Computed values

Task: estimate the r²SCAN shifted to the HSE06 gap result for Na2YPuO4 (sodium yttrium plutonium oxide) (No. 10).
Answer: calculated optical absorption onset relative to E_g 0.02 eV, direct absorption onset at α = 10 μm⁻¹ 3.39 eV, α_direct at λ = 589 nm 0.00 per μm and ideal solar cell efficiency for a 0.5 μm thick absorber with direct absorption only 7.6 %

Task: estimate the r²SCAN result for V12Ga3As (vanadium gallium arsenide) (No. 47).
Answer: magnetic moment per atom 0.00 μ_B/atom

Task: estimate the r²SCAN+rVV10 result for C23H18Ag2N12 (No. 1).
Answer: ΔE(VB1–VB2) 0.00 eV

Task: estimate the r²SCAN result for SiO2 (P6322).
Answer: basal-plane hole effective mass 5.0 m0 and c-axis hole effective mass 1.4 m0

Task: estimate the r²SCAN result for SrAgAl6 intermetallic (No. 123) (remark: metallic, and in good metals electrons carry most of the heat).
Answer: electronic thermal conductivity LσT at room temperature (Wiedemann–Franz) 41 W/mK, Pugh's ratio B/G 2.05, longitudinal elastic wave velocity (v_l) 5.53 km/s, transverse elastic wave velocity v_t 3.00 km/s, mean sound velocity v_m 3.35 km/s, θ_D 364 K and κ_min 0.85 W/mK

Task: estimate the r²SCAN result for Sr2ZrIr4Ge3 (strontium zirconium iridium germanide) (No. 115).
Answer: bulk modulus B 129 GPa

Task: estimate the r²SCAN + spin-orbit coupling result for C6H6CuIN2O (No. 14).
Answer: VB spin splitting 0.00 meV, valence-band spin-splitting strength α_v 0.00 eV Å, spin-orbit-induced spin splitting in the conduction band 0.00 meV and SOC-induced spin-splitting parameter α (conduction band) 0.00 eV Å

Q: What does r²SCAN give for Sb4O7 (No. 2)?
A: The calculated VBM–CBM gap is 3.04 eV.

Q: What does r²SCAN+rVV10 give for In3Ga2Bi2 intermetallic (No. 12)?
A: The Ga–Ga nearest-neighbor distance is 2.51 Å, the NN In–Ga separation is 2.75 Å and the NN Ga–Bi separation is 2.95 Å.

Task: estimate the r²SCAN result for Y12Ni6In (Im-3).
Answer: bulk modulus B 60 GPa

Task: estimate the r²SCAN result for Pd8ZnAl2 intermetallic (No. 71).
Answer: interband part of Im ε(ω) at a photon energy of 0.5 eV 83, interband part of Im ε(ω) at a photon energy of 0.75 eV 53, interband part of Im ε(ω) at a photon energy of 1 eV 36, interband part of Im ε(ω) at a photon energy of 1.25 eV 27, interband part of Im ε(ω) at a photon energy of 1.5 eV 25 and interband part of Im ε(ω) at a photon energy of 2 eV 19

Task: estimate the r²SCAN result for YPdB4 (yttrium palladium boride) (No. 139).
Answer: dip position in the reflection spectrum 440 nm and minimum reflectance of the dip 36 %

Task: estimate the r²SCAN result for TaNbGaB (tantalum niobium gallium boride) (No. 164).
Answer: electric field gradient (EFG) V_zz at tantalum nuclei 9.03 ×10²¹ V/m², η_Q(Ta) 0.00, magnitude of the Ta quadrupole coupling constant 692 MHz, highest nuclear quadrupole resonance frequency of tantalum 148 MHz, electric field gradient (EFG) V_zz at niobium nuclei 3.84 ×10²¹ V/m² and η_Q(Nb) 0.00

Task: estimate the r²SCAN+rVV10 result for BaGa2Cl8 (barium gallium chloride) (No. 13).
Answer: centroid of the occupied Cl 3p PDOS (E_VBM = 0) -1.21 eV

Q: What does r²SCAN give for Ti6NbIr5 (Cmmm)?
A: The unscreened plasma energy of the conduction electrons is 4.13 eV, the lowest principal unscreened plasma frequency is 3.31 eV, the lowest plasmon frequency is 11.64 eV, the Q_LSP (−ε′/ε″) at 633 nm is 0.07, the opaque-surface solar absorptance α_sol is 39 % and the fraction of daylight transmitted by a 10-nm-thick film is 14 %.

Task: estimate the HSE06 result for RbDy2Ag3Te5 (rubidium dysprosium silver telluride) (No. 63) (remark: 4f levels left out).
Answer: calculated VBM–CBM gap 1.56 eV

Task: estimate the HSE06 result for Pd2InF8 (C2/m).
Answer: calculated VBM–CBM gap 0.00 eV

Q: What does r²SCAN+U give for groatite (NaCaMn2(HPO4)2(PO4))?
A: The convex hull distance ΔE_hull is 0.0 meV/atom and the crystallographic density D_x is 3.23 g/cm³.

Task: estimate the r²SCAN result for Rb2NbO2F3 (No. 62).
Answer: electron occupation of the 2p subshell per fluorine atom 5.7 and centroid of the occupied F 2p PDOS (E_VBM = 0) -2.50 eV

Task: estimate the r²SCAN+rVV10 result for C16H11BrO2 (No. 2).
Answer: C44 6.3 GPa, C55 2.3 GPa, C66 4.7 GPa, C14 0.4 GPa, C15 -0.7 GPa and C16 2.1 GPa

Q: What does r²SCAN+rVV10 give for Y3SbAs2 (No. 164)?
A: The plasma energy is 2.23 eV, the Fermi-surface rms average of v_F is 6.63 ×10⁵ m/s, the ρ_0 × λ is 66.3 ×10⁻¹⁶ Ω m², the lowest free-carrier plasma energy is 2.13 eV, the maximum plasma energy ħω_p is 2.28 eV and the resistivity–mean free path product along the best axis is 64.4 ×10⁻¹⁶ Ω m².

Q: What does r²SCAN give for AgGa11Sn (C2/m)?
A: The interband part of Im ε(ω) at a photon energy of 0.5 eV is 274, the interband part of Im ε(ω) at a photon energy of 0.75 eV is 169, the interband part of Im ε(ω) at a photon energy of 1 eV is 106, the interband part of Im ε(ω) at a photon energy of 1.25 eV is 70, the interband part of Im ε(ω) at a photon energy of 1.5 eV is 46 and the interband part of Im ε(ω) at a photon energy of 2 eV is 23.

Q: What does r²SCAN+U give for BaW3O9 (barium tungsten oxide) (No. 51)?
A: The N(E_F) is 0.095 per eV per atom.

Task: estimate the r²SCAN result for Mg2Ni3Cu intermetallic (No. 166).
Answer: Ni–Ni nearest-neighbor distance 2.40 Å, NN Ni–Cu separation 2.41 Å and NN Mg–Ni separation 2.81 Å